Computed values

Within LDA on r2SCAN+rVV10 geometries, a free-standing (100) film of 6 cation layers cut from rutile (P42/mnm) TiO2 (2×2 cell, with 1 H2O taken up on each face per 54 Å² cell) (remark: not checked against measurements; these methods wrongly put other TiO2 phases below rutile) is found to have an energy relative to the bulk rutile (P42/mnm) phase and free H2O at 0 K of 171.5 meV per cation.